Simulation summary

- diamond cubic Si, Fᵢ–Pt_Si center, charge -1, C1 but nearly Cs symmetry, local vibrational mode: the only one found about its light atoms, mainly a stretch of Si-F: DFT (r2SCAN) (remark: further local modes may be missing) harmonic wavenumber 759 cm-1, harmonic wavenumber (64-site cell, one k-point) 758 cm-1, harmonic wavenumber (³⁰Si in place of ²⁸Si at a Si 1.64 Å from the defect's F) 749 cm-1
- α-cristobalite SiO₂(101) surface with 4.9 NH₂/nm², band of the C-H stretch of CH2 bonded to C and N (mixed with the antisymmetric C-H stretch of CH3 bonded to C; the higher in wavenumber of 2 such; one mode per cell) at the reacting site after the step N-H* + Hf(NEtMe)4 → N-Hf(NEtMe)3* + HNEtMe, 1.6 nm² per periodic cell: r2SCAN+rVV10 (remark: such values missed their lab check in r2SCAN+rVV10; one of several forms of this termination; the product may have lower forms) harmonic wavenumber 3081 cm-1, anharmonic wavenumber (Morse estimate) 2944 cm-1, harmonic wavenumber with D in place of H 2276 cm-1